crystal  system  method  remark  E_B(Hf 4f7/2) − E_B(substrate Hf 4f7/2) [eV]  Hf 4f7/2 initial-state shift vs. the substrate line [eV]  final-state contribution to the Hf 4f7/2 core-level shift relative to the substrate peak [eV]
clean monoclinic HfO2(001) surface  surface Hf atom (bonded to 4 O, and to C and F of the adsorbate; 0.8 Å below the adsorbate-free surface's top heavy atom) beside intact adsorbed hexafluorobutadiene, coverage 0.95 × 10¹⁴ cm⁻²  r²SCAN ΔSCF on r²SCAN+rVV10 geometries  its lab check passed, but had no case like this; the surface is metastable, as it has a lower form; at best metastable, as a reacted form is lower; a bond of the surface opens; less sure for a transition metal in a compound  -0.12  -0.28  0.16